First-principles data

Calculations on MoNbO₄ (space group Cm, monoclinic) with PBE+D3(BJ) yield a ρ of 5.934 g/cm^3, a mean nearest-neighbour distance of 2.038 Å, a lattice constant a of 9.932 Å, a unit-cell edge length b of 2.886 Å, a lattice constant c of 5.011 Å and a cell angle beta (conventional cell) of 99.87 °.